Simulation summary

[rev-vdW-DF2] triclinic CoGe₂F₆ (space group P1̄): formation energy from the elements = -2.02 eV atom⁻¹
[HSE06] LiNbWO6 (space group P-421m): formation energy from the elements = -2.45 eV atom⁻¹
[rVV10] MgMnSi (space group P4/nmm): formation energy from the elements = -0.20 eV atom⁻¹
[HSE06] cubic Nb₆FeRh (space group Pm3̄): formation energy from the elements = -0.05 eV atom⁻¹